r2SCAN predicts that monoclinic lithium magnesium osmium oxide (Li3Mg2OsO6) (C2/m, no. 12) has an electric field gradient Vzz at Os of 3.19 ×10²¹ V/m² and an Os quadrupolar asymmetry parameter ηQ of 0.43.
r2SCAN with HSE06 band edges predicts that V on Ga's site in Ga2Si2O7 (P21/c) (in the growth that favours it most) has a formation energy with the Fermi level at midgap of 0.17 eV.
r2SCAN + spin-orbit coupling predicts that hexagonal yttrium iron silicide (YFe3Si2) (P6_3/mmc, no. 194) has an orbital moment per Y atom (M ∥ c) of -0.005 Bohr magnetons and a local orbital moment on Y for spin quantisation along the a axis of -0.016 Bohr magnetons.
r2SCAN gives Ir-193 Mossbauer data on tetragonal Zr5IrZn4 intermetallic (P4/mmm, no. 123) a quadrupolar splitting for Ir of -2.81 mm/s, an electric field gradient Vzz at Ir of -18.2 ×10²¹ V/m² and an Ir quadrupolar asymmetry parameter ηQ of 0.00.